Calculations on NbVO4 [I4_1md] with r2SCAN+rVV10 yield a maximum local magnetic moment of 1.45 μB, a saturation magnetization of 0.36 T and a min(E_non-FM) − E_FM of 10 meV per magnetic atom.
With r²SCAN, we obtain for Zr5FeAl2 [I4/mcm] a maximum local magnetic moment of 2.49 μB, a saturation magnetization of 0.01 T, a modulus of the electron spin polarization P(E_F) of 36 % and a min(E_non-FM) − E_FM of 20 meV per magnetic atom.
Calculations on LiYGa [P-62m] with GGA-PBE yield a mean atomic volume of 21.4 Å^3/atom.
Calculations on NaPb2GdTe4 [I4/mmm] with r2SCAN+rVV10 yield a formation energy of -0.99 eV atom⁻¹.
Experiment gives Cs2Te (Pnma) a formation enthalpy of -1.2486 eV/atom (solution calorimetry). With r²SCAN, we obtain for Cs2Te [Pnma] (spin-restricted) a formation energy of -1.24 eV atom⁻¹.
Calculations on CoMnN2 [P-4m2] with r²SCAN yield a maximum local magnetic moment of 2.23 μB, a saturation magnetization of 0.01 T and a modulus of the electron spin polarization P(E_F) of 67 %.
Calculations on NaGeBr3 [Cmcm] with r2SCAN+rVV10 yield a formation energy of -1.03 eV atom⁻¹.
Calculations on Cs2SeBr6 [Fm-3m] with HSE yield a computed E_g (direct) of 2.76 eV.
Calculations on Sc6NpO12 [R-3] with r²SCAN yield a formation energy of -3.69 eV atom⁻¹.
With HSE, we obtain for Ag2BaSiS4 [I-42m] a mean atomic volume of 23.3 Å^3/atom.
Calculations on KMg4As3 [P4/mmm] with r2SCAN+rVV10 yield a density of 2.99 g cm⁻³, an E_hull (compound itself excluded from the hull) of 29 meV per atom and a cohesive energy per atom of 2.95 eV atom⁻¹.
Calculations on LaVO4 [P3121] with r²SCAN yield a magnetic moment per atom of 0.00 μB/atom.